ScNiP in Pnma, No. 62 | GGA-PBEsol | mean density of states in a window of roughly ±0.4 eV centred on EF: 0.277 states/eV per atom
LaRh2Si2 in Fmmm | PBEsol+SOC | mean density of states in a window of roughly ±0.4 eV centred on EF: 0.526 states/eV per atom
Ag2CuAl4 in Imm2 | r²SCAN+D4 | mean density of states in a window of roughly ±0.4 eV centred on EF: 0.317 states/eV per atom
HfVS4 in P-3m1, No. 164 | OFR2 | mean density of states in a window of roughly ±0.4 eV centred on EF: 0.398 states/eV per atom | spin polarization around the Fermi energy: 84.99 % | maximum spin magnetic moment on a single atom: 1.189 μ_B
Mg6RhAg2 in P-3m1, neutral O interstitial, 36-atom cell | TM | mean density of states in a window of roughly ±0.4 eV centred on EF: 0.361 states/eV per atom
La2Cu3Ga4Al in P-4m2 | HISS | mean density of states in a window of roughly ±0.4 eV centred on EF: 0.354 states/eV per atom
TaPt2S2Se4 in Cm, No. 8 | TASK | mean density of states in a window of roughly ±0.4 eV centred on EF: 0.358 states/eV per atom
BaYIn2 in P4/mmm, No. 123, neutral In vacancy defect, 32 atoms per supercell | HSE | mean density of states in a window of roughly ±0.4 eV centred on EF: 0.540 states/eV per atom
Ni3In in P63/mmc, Co substituting for Ni, 1 in 18 | r²SCAN | mean density of states in a window of roughly ±0.4 eV centred on EF: 0.833 states/eV per atom | spin polarization around the Fermi energy: -39.04 % | total magnetization of the cell: 5.655 μ_B | maximum spin magnetic moment on a single atom: 1.762 μ_B
Cu3AlS4 in I-42m, No. 121 | r²SCAN+D3(BJ)-ATM | mean density of states in a window of roughly ±0.4 eV centred on EF: 0.597 states/eV per atom
Ba2Pt3ZnSi4 in P-4m2, No. 115, neutral Zn on the Pt site (5-fold site), 30 atoms per supercell | DFT-LDA | mean density of states in a window of roughly ±0.4 eV centred on EF: 0.451 states/eV per atom
Zr2NiCu3Si4 in P-4m2, No. 115, Ag-on-Cu substitution (site 1 of 3), 1 in every 12 substituted | HSE | mean density of states in a window of roughly ±0.4 eV centred on EF: 0.200 states/eV per atom
InAl2C in P63/mmc, No. 194, Ga-on-In substitution, 1 in every 8 substituted | SOGGA | mean density of states in a window of roughly ±0.4 eV centred on EF: 0.180 states/eV per atom
PdTeSe in P21/m, No. 11, neutral Se self-interstitial, 48 atoms per supercell | optB88-vdW | mean density of states in a window of roughly ±0.4 eV centred on EF: 0.471 states/eV per atom
ZrTi3Mo4Ge4 in Pm | GGA-PBEsol | mean density of states in a window of roughly ±0.4 eV centred on EF: 0.538 states/eV per atom | ΔE_mix vs. Pnma ZrMoGe and Pnma TiMoGe: 9.462 meV per atom
Ta3NbCr3 in P-6m2, No. 187 | r²SCAN | mean density of states in a window of roughly ±0.4 eV centred on EF: 0.782 states/eV per atom | ΔE_mix vs. P6/mmm Ta4Cr3 and P6/mmm Nb4Cr3: 0.277 meV per atom
TiNbC in R3m, No. 160 | GGA-PBEsol | mean density of states in a window of roughly ±0.4 eV centred on EF: 0.723 states/eV per atom
Sr2Mo12PS15 in R3, No. 146 | r²SCAN | mean density of states in a window of roughly ±0.4 eV centred on EF: 0.476 states/eV per atom
NbMnPt14 in P4/mmm, No. 123, neutral Pt vacancy defect (site 2 of 5), 32 atoms per supercell | GGA-PBEsol | mean density of states in a window of roughly ±0.4 eV centred on EF: 1.042 states/eV per atom | spin polarization around the Fermi energy: 9.43 % | maximum spin magnetic moment on a single atom: 3.654 μ_B
Hf3Ir2Au3 in P-62m, No. 189, neutral Ir vacancy defect, 24 atoms per supercell | r²SCAN+D3(BJ) | mean density of states in a window of roughly ±0.4 eV centred on EF: 0.515 states/eV per atom
Pt3SSe3Te2 in P1, No. 1, Sb-on-Te substitution (site 1 of 2), 1 in every 8 substituted | r²SCAN (remark: doubtful: it relaxed to a cell whose proportions differ from the given one's by over 8%) | mean density of states in a window of roughly ±0.4 eV centred on EF: 0.187 states/eV per atom
YPdGe2 in C2/m, No. 12, Au-on-Pd substitution, 1 in every 8 substituted | GGA-PBEsol | mean density of states in a window of roughly ±0.4 eV centred on EF: 0.341 states/eV per atom
Fe5Co6Al in Immm, No. 71 | GGA-PBEsol | mean density of states in a window of roughly ±0.4 eV centred on EF: 0.777 states/eV per atom | spin polarization around the Fermi energy: -55.27 % | Voigt–Reuss–Hill shear modulus: 106.2 GPa | VRH Young's modulus: 272.8 GPa | maximum spin magnetic moment on a single atom: 2.769 μ_B | νH: 0.284
Zr2NbMo3N6 in P312, No. 149, Sn-on-Zr substitution (site 1 of 2), 1 in every 6 substituted | MS0 | mean density of states in a window of roughly ±0.4 eV centred on EF: 0.360 states/eV per atom